Computed values

Calculations on Cd substituting for Mn (next to 4 Co and 4 Mn) in inverse Heusler Mn2CoGa (F-43m) (1 in 16) with PET-OMat-S (machine-learned potential) yield a substitution energy of 1.96 eV. Calculations on Ti-site Nb (NbTi) in tetragonal Cu1 Sn4 Ti1 (P4/mcc) (1 in 4) with HSE06 (remark: doubtful: it includes the strain energy of another functional's geometry) yield a substitution energy of 0.02 eV. With PBEsol, we obtain for Nb-site Sn (SnNb) in A15 triniobium germanide (Pm-3n) (1 in 24) a substitution energy of 0.24 eV. Calculations on Se-site Te (TeSe) in orthorhombic Mo1 S6 Se2 W3 (Imm2) (1 in 4) with LDA (remark: doubtful: it includes the strain energy of another functional's geometry) yield a substitution energy of 0.98 eV. With r²SCAN, we obtain for Si-site Sb (SbSi) in γ-YPS (P21/c) (1 in 8) a substitution energy of 6.81 eV. With PET-OMAD-S (machine-learned potential), we obtain for Ag-site Pd (PdAg) in tetragonal Ag1 In1 Zr2 (P4/mmm) (1 in 8) a substitution energy of -1.08 eV. Calculations on S-site Sb (SbS) (site 7 of 8) in trigonal S8 Sn3 Ti1 (P3m1) (1 in 24) with SevenNet-l3i5 (machine-learned potential) (remark: doubtful: it includes the strain energy of another functional's geometry) yield a substitution energy of 1.43 eV. With r²SCAN+SOC, we obtain for Se-site P (PSe) (6-fold site) in rhombohedral Bi3 Se4 (R-3m) (1 in 16) (remark: doubtful: it includes the strain energy of another functional's geometry) a substitution energy of 0.78 eV. With PBEsol, we obtain for Ti-site Re (ReTi) (site 2 of 2) in D024 TiPd3 (1 in 12) a substitution energy of 4.10 eV. Calculations on Cl substituting for F in LaSF (P-6m2) (1 in 18) with WC (remark: doubtful: it includes the strain energy of another functional's geometry) yield a substitution energy of 3.91 eV. Calculations on Nb-site Ta (TaNb) in hexagonal C1 Nb1 Ru1 Zr1 (P-6m2) (1 in 8) with HSE06 yield a substitution energy of -0.21 eV. Calculations on In substituting for Al in ScW2Al4 (I4/mmm) (1 in 16) with PET-OMat-S (machine-learned potential) yield a substitution energy of 1.10 eV. With PBEsol, we obtain for Pt-site Al (AlPt) (7-fold site) in triclinic Nb4 Pt5 Sn5 (P1) (1 in 10) a substitution energy of 3.52 eV. Calculations on Pb-site Ga (GaPb) in tetragonal Cd1 Pb2 S2 Se1 (I4/mmm) (1 in 10) with HSE06 yield a substitution energy of 0.73 eV. Calculations on N-site S (SN) in monoclinic As3 In5 N2 (Cm) (1 in 6) with LDA (remark: doubtful: it includes the strain energy of another functional's geometry) yield a substitution energy of -1.24 eV. Calculations on Ni-site Cu (CuNi) in half-Heusler UNiSn (1 in 8) with LDA yield a substitution energy of 0.87 eV. With r²SCAN+D3(BJ)-ATM+SOC, we obtain for Mg substituting for Ba in rhombohedral BaTiO3 (R3m) (1 in 9) (remark: doubtful: it includes the strain energy of another functional's geometry) a substitution energy of 2.91 eV. Calculations on Bi-site Pd (PdBi) in tetragonal Bi1 O2 Y2 (I4/mmm) (1 in 5) with HSE06 yield a substitution energy of 0.61 eV. Calculations on Ga-site Sn (SnGa) in tetragonal Ga1 Pd5 Y1 (P4/mmm) (1 in 4) with HSE06 yield a substitution energy of 0.03 eV. Calculations on S-site As (AsS) in tetragonal Ag2 Ge1 Mn1 S4 (I-4) (1 in 16) with PET-OMat-S (machine-learned potential) yield a substitution energy of 1.26 eV. Calculations on Si-site Ge (GeSi) in HP3-silicon(IV) sulfide (1 in 16) with rev-vdW-DF2 (remark: doubtful: it includes the strain energy of another functional's geometry) yield a substitution energy of 1.00 eV. With r²SCAN+SOC, we obtain for Pb substituting for In (next to 6 Cu and 6 In) in CuIn (C2/m) (1 in 15) (remark: doubtful: it includes the strain energy of another functional's geometry) a substitution energy of 0.96 eV. With PBEsol, we obtain for Si-site Ag (AgSi) in cubic C2 N4 Si1 (Pn-3m) (1 in 4) a substitution energy of 7.53 eV. Calculations on Se-site As (As_{Se}) (next to 1 Mn, 1 Nb and 2 V) in triclinic Mn1 Nb1 Se4 V1 (P1) (1 in 16) with PBEsol yield a substitution energy of 0.95 eV. Calculations on Lu substituting for Y in YCu3Al2 (Cmcm) (1 in 4) with r²SCAN+SOC (remark: doubtful: it includes the strain energy of another functional's geometry) yield a substitution energy of 0.31 eV. Calculations on Mn substituting for Cr in TiCr2 (Fd-3m) (1 in 16) with TM yield a substitution energy of -0.44 eV. With PET-MAD-S 1.6 (machine-learned potential), we obtain for As-site Si (SiAs) (6-fold site) in orthorhombic As2 Ca1 Sr1 Zn1 (Cmc21) (1 in 12) a substitution energy of 2.32 eV. With vdW-DF2, we obtain for Ge-site Sb (SbGe) in tetragonal Ge2 Ir1 Mg1 Sr1 (I-4m2) (1 in 10) (remark: doubtful: it includes the strain energy of another functional's geometry) a substitution energy of 0.14 eV. Calculations on In-site Hf (HfIn) in chalcopyrite copper indium disulfide (I-42d) (1 in 8) with r²SCAN+D3(BJ)-ATM yield a substitution energy of -0.81 eV. Calculations on Si substituting for Al in Ti2IrPtCu2Al2 (P-4m2) (1 in 8) with r²SCAN yield a substitution energy of 0.59 eV. Calculations on Cu-site Au (AuCu) in tetragonal Al1 Cu1 Ga2 Sr1 (I-4m2) (1 in 5) with HSE06 (remark: doubtful: it includes the strain energy of another functional's geometry) yield a substitution energy of -0.72 eV. With PET-OMat-S (machine-learned potential), we obtain for Mo-site Ti (TiMo) in Chevrel-phase Mo3Te4 (1 in 12) a substitution energy of -0.47 eV.